First-principles data

According to r2SCAN, ruthenium dioxide in P42/mnm, no. 136 (rutile-type, pulled along [110] with all other stress components at zero) (remark: not checked against measurements; run without spin, though a magnetic state lies lower at the highest stress; in r2SCAN an instability sets in before the peak; the crystal gives way abruptly) has a critical engineering strain εc at peak tensile stress of 9.4 %.
According to r2SCAN, PtAl2 in Fm-3m (fluorite-type structure, in tension along [211], other stresses relaxed) (remark: not checked against measurements; in r2SCAN an instability sets in before the peak) has a critical engineering strain εc at peak tensile stress of 8.1 %.
According to r2SCAN, vanadium nitride in Fm-3m, no. 225 (stretched along [100], otherwise unconstrained) (remark: not checked against measurements; in r2SCAN the structure is unstable, or nearly so, even before it's strained; run without spin, though a magnetic state lies lower at the highest stress; earlier instabilities weren't tested) has a critical engineering strain εc at peak tensile stress of 15 %.